{"formula": "COOH on aluminum-terminated D0₂₃-structured ZrAl₃(110)", "xc": "rev-vdW-DF2", "shortest adsorbate-to-substrate O–Al bond distance [Å]": 1.89, "shortest adsorbate-to-substrate C–Al bond distance [Å]": 2.04, "largest O-C bond length inside the adsorbate [Å]": 1.33, "O–H bond distance in the adsorbate [Å]": 0.99}
{"formula": "OH on η2-CuAl(001), Al/Cu termination, axes chosen so that b < c < a", "xc": "rev-vdW-DF2", "shortest adsorbate-to-substrate O–Al bond distance [Å]": 1.96, "O–H bond distance in the adsorbate [Å]": 0.98}